B2GP-PLYP-D3(BJ)//ωB97X-D3(BJ) predicts that the gas-phase dissociative electron attachment e⁻ + SiI(OMe)3 → SiI(OMe)2⁻ + OCH3 (remark: not checked against measurements) has a thermochemical threshold at 0 K of 2.81 eV.